Simulation summary

With HSE06-D3(BJ)//r²SCAN+rVV10, we obtain for the etch step (*Ge)2(*GeH)GeBr + HCl(g) → (*Ge)2GeBrCl + *GeH2 (HCl breaking the Ge-Ge dimer bond) on dimerized Ge(100)-(2×1) with one terminal Ge-H bond per dimer atom (1.28 nm² cell) (remark: not checked against measurements) a binding energy of the reactant to the surface (negative if bound) of -0.28 eV, a reaction energy ΔE_r (product relative to isolated reactants) of 0.08 eV and a reaction energy ΔE at the best site identified (product minus isolated reactants) of -0.39 eV.
Calculations on the reaction O-AlMe(OiPr)* + OH → O-Al(OH)(OiPr)* + Me (ligand's substitution by a radical; following O-H* + AlMe2(OiPr) → O-AlMe(OiPr)* + CH4; the grafted Al is bonded to one O and one OH of the surface) on α-cristobalite SiO2(101) with single silanols (one OH per surface Si) at 4.9 per nm² (1.63 nm² cell) with ωB97M-V//r²SCAN+rVV10 with a CCSD(T) cluster correction (remark: not checked against measurements; an electron probably moves on adsorption; the surface has already gained unpaired spins) yield a binding energy before reaction (negative if bound) of -1.64 eV.
Calculations on the reaction N-H* + Sn(NMe2)4 → N-Sn(NMe2)3* + HNMe2 (first ligand exchange) on Si(100)-(2×1) with one Si–NH2 and one Si–H on every dimer (same-side NH2 ordering along the row) (1.18 nm² cell) with rev-vdW-DF2//r²SCAN+rVV10 (remark: not checked against measurements) yield an initial-state adsorption energy ΔE_ads (negative if energetically favourable) of -0.82 eV, an E(separated products) − E(separated reactants) of -0.54 eV, a reaction energy from separated reactants to separated products at the most favorable site found of -0.70 eV, an E(adsorbed products before desorption) − E(separated reactants) of -0.77 eV and an energy change on desorption of the product molecule (adsorbed → gas) of 0.23 eV.
With HSE06-D3(BJ)//r²SCAN+rVV10 with a ωB97M-V cluster correction, we obtain for the etch step (*N)SiF3 + HF(g) → *NH + SiF4(g) (HF breaking the last Si-N back bond, with a neighbouring group of the surface as the proton's relay; once the site has reacted with 2 HF; the site also has a dative bond to *NH2) on non-crystalline Si3N4 with surface concentrations [NH2] = 4.3 nm⁻² and [NH] = 4.3 nm⁻² (at the Si that starts bonded to F at 1.61, F at 1.61, F at 1.63, N at 1.73 and N at 2.15 Å, whose 1.73 Å bond breaks, 1.16 nm² cell) (remark: not checked against measurements; one patch of a glass that a learned potential made; one site of one small amorphous model; the surface is metastable, as it has a lower form) a binding energy of the reactant to the surface (negative if bound) of -0.85 eV.